Formula  Symmetry  System  Functional  Remark  Result
amorphous phase of InGaZnO$_{4}$ (3 K/ps quench)  -  Zn atom (bonded to 5 O; 3.75 Å from the defect) at an O vacancy holding one H (charge -1; as H on metal; the missing O was bonded to 2 In, 1 Ga and 1 Zn; nearest metals Zn at 1.7 Å, Ga at 1.7 Å, In at 2.0 Å, In at 2.3 Å and Zn at 3.2 Å)  r²SCAN  such values missed their lab check; a learned potential made the glass; it may ionize in a larger cell; metals trap two of the electrons, and in HSE06 such forms are almost never as stable as charge +1; the sign means little, as η is near 1  QCC C_Q for Zn-67 -12.9 MHz; electric field gradient asymmetry parameter 0.93
amorphous SiO2 with 4.1 OH per nm²  -  reaction Ru(tmm)(CO)3 → Ru(tmm)(CO)2* + CO (Ru(tmm)(CO)3 = tricarbonyl(trimethylenemethane)ruthenium) at a full inhibitor layer of butanoic acid (bound by nPrCOOH + OH* → C4H7O2* + H2O; 3.4 per nm²), 1.45 nm² cell  r²SCAN+rVV10  not checked against measurements; one patch of a glass that a learned potential made; the separated products may be too high; the slab has a lower form  reaction energy to the fully separated products, referenced to the separated reactants 1.43 eV
beta-Ga$_{2}$O$_{3}$  No. 12  Na$_\text{Ga}$, octahedral Ga site, -2 charge state, free-carrier scattering neglected, directionally averaged  PBEsol (partly with r²SCAN force constants) + T-matrix and Boltzmann transport  the same calculation in r2SCAN missed its lab check on dopants that give free carriers; the defect's scattering is probably a little low  defect concentration giving Δκ$_{L}$/κ$_{L}$,0 = −10% at 300 K 8.1e+19 per cm³
atomic Cl adsorbed on Cu(100), with half a layer of Cl in fourfold hollows (c(2×2))  -  0.99/nm² coverage  RPBE  -  minimum Cl-Cu distance between adsorbate Cl and surface Cu 2.41 angstrom
HfSiO$_{4}$  No. 141  F$_\text{O}$, charge 0, spin 1/2, about Cs symmetry, nucleus: O with 1 Si at 1.64 Å and 2 Hf at 2.10 to 2.29 Å, 2.85 Å from the atom with the most spin, mean of 2 alike  DD-PBE0 on HSE06 geometries  this charge is never the stable one  ¹⁷O Fermi contact term -47.3 MHz; ¹⁷O dipolar hyperfine coupling T (A∥ = a$_{iso}$ + 2T) -10.4 MHz; Voronoi spin population of the atom 0.075 electrons
4H-SiC  No. 186  nearest-neighbor O$_\text{i}$–C$_\text{i}$ pair, 4H polytype, charge -1, spin 1/2, about Cs symmetry, nucleus: Si with 4 C at 1.82 to 1.93 Å and 1 O at 1.93 Å, 1.82 Å from the atom with the most spin  PBEsol on HSE06 geometries  the isotropic part lacks core polarization  Si-29 contact hyperfine constant 21.4 MHz; silicon-29 dipolar hyperfine coupling constant (A∥ − A$_{iso}$)/2 0.53 MHz
[Co(OH)$_{2}$(H$_{2}$O)$_{4}$]⁺ in aqueous solution  -  six-coordinate octahedral, total spin 0  B3LYP-D4/C-PCM with 12 explicit outer waters  -  d$_{avg}$(Co–OH) 1.886 angstrom; mean cobalt–oxygen distance for inner-sphere water ligands 1.952 angstrom; mean number of H-bonds donated by the solute to the outer waters 9; average number of hydrogen bonds accepted from outer-sphere water molecules 5
reaction RhCp(CO)2(g) + 1/2 chd(g) → Rh(s) + 1/2 C6H6(g) + CpH(g) + 2 CO(g)  -  chd: 1,3-cyclohexadiene  optB88-vdW//rev-vdW-DF2  this method missed its lab check, putting depositions too far uphill  ΔE$_{rxn}$ (electronic) 1.15 eV; reaction free energy at 200 °C with each gas at 1 bar -0.31 eV; reaction free energy at 300 °C with each gas at 1 bar -0.59 eV; reaction free energy at 400 °C with each gas at 1 bar -0.86 eV
amorphous indium gallium zinc oxide with an atomic ratio of In:Ga:Zn = 10:1:1  -  Ga atom (neighbours O at 1.80, 1.83 and 1.84 Å; nearest metal Ga at 3.06 Å; 1.93 Å from the defect) with the most spin in its sphere at an O vacancy (charge +1; the missing O was bonded to 2 Ga and 1 Zn; nearest metals Ga at 1.8 Å, Ga at 1.9 Å, Zn at 2.1 Å, Ga at 3.2 Å and In at 3.5 Å)  HSE06 on r²SCAN geometries  not checked against measurements; a learned potential made the glass; it may ionize in a larger cell; this method's Ga and In couplings were 30 to 70% too small in two measured radicals; the isotropic part lacks core polarization; this form is never the stable one in HSE06  ⁶⁹Ga Fermi-contact hyperfine constant 709 MHz; ⁶⁹Ga principal HFCC (smallest in magnitude) 665 MHz; gallium-69 principal hyperfine parameter A of intermediate magnitude 668 MHz; ⁶⁹Ga hyperfine principal value (largest in magnitude) 793 MHz
bare Ru(0001)  -  H2 adsorbed on a full inhibitor layer of 3-hexyne (bound by hexyne → C6H9* + ½ H2; 3.2 per nm²), 1.57 nm² cell, gas at 10 Pa  transition-state theory on rev-vdW-DF2//r²SCAN+rVV10  r2SCAN+rVV10 missed its lab check on layers' densities and losses  log10 θ$_{eq}$ of the intact molecule at 250 °C, neglecting reactions -6.8
Si$_{3}$N$_{4}$ (amorphous, rearranged, with NH$_{2}$ and NH)  -  one impact of a neutral 25 eV Ar atom, incident along the normal, aimed at a point 0.1 Å from the highest Si atom, on a line that passes 0.60 Å from H 0.7 Å above the top and 0.66 Å from N at the top, slab at 0 K  r²SCAN  not checked against measurements; a longer run might end differently; one trajectory, not a mean; a learned potential made the glass  ΔE from the pre-impact slab and free projectile to the relaxed slab and everything that left it, at rest 3.47 eV
CdI2-type HfS$_{2}$  -  Ru$_\text{Hf}$, under the most favourable growth conditions for the dopant, Δμ_Ru = -1.91 eV and Δμ_Hf = -5.1 eV relative to the elemental phases  r²SCAN+rVV10 with HSE06 band edges  not checked against measurements  formation energy E$_{f}$ of the defect with charge +1 for a Fermi level at the top of the valence band 1.74 eV; formation energy E$_{f}$ of the defect with charge 0 for a Fermi level at the top of the valence band 2.05 eV; formation energy E$_{f}$ of the defect with charge -1 for a Fermi level at the top of the valence band 2.74 eV; formation energy E$_{f}$ of the defect with charge -2 for a Fermi level at the top of the valence band 3.91 eV; defect formation energy at mid-gap 1.81 eV
ligand-exchange pathway from IrCl₃ + Zn(C₂H₅)₂ to Ir(C₂H₅)Cl₂ + Zn(C₂H₅)Cl in the gas phase  -  -  ωB97X-D3(BJ)  -  length of the first reactant's iridium–chlorine bond undergoing reaction 2.18 angstrom; MBO of the reacting Ir–Cl bond in reactant 1 1.14; net charge on the Ir atom in reactant 1 by Hirshfeld partitioning 0.28 e; length of the reacting Zn–C bond in the second reactant 1.96 angstrom; BO_Mayer(Zn–C) of the reacting bond in reactant 2 0.97; q$_{Hirshfeld}$(Zn) in reactant 2 0.48 e
single adatom of Ru on Ta(110) with one quarter of its top-layer sites taken by Au  -  -  GGA-PBEsol  the same calculation in r2SCAN+rVV10 missed its lab check on metal adatoms; the added element's arrangement is assumed  E$_{ads}$ (vs. isolated atom, negative = bound) -7.172 eV
polar orthorhombic (Pca21) Hf0.5Zr0.5O2 with Sc on 18.8% of the cation sites and compensating vacancies on 4.69% of the O sites  -  stress-free, one quasi-random Hf13Zr13Sc6O61 cell, single domain, axis 1 the long one and 3 along the polarization as counted from fluorite  GGA-PBEsol  not checked against measurements; the polar phase is strongly distorted; a more distorted form of the stress-free polar phase is lower; functionals disagree widely  piezoelectric modulus e$_{33}$ 0.02 C/m2
the gas-phase dissociative ionization e⁻ + CH2ClCH2Cl → CH2ClCH2 + Cl⁺ + 2 e⁻  -  parent molecule: 1,2-dichloroethane  CCSD(T)//ωB97X-D3(BJ)  -  thermodynamic threshold energy at 0 K 16.43 eV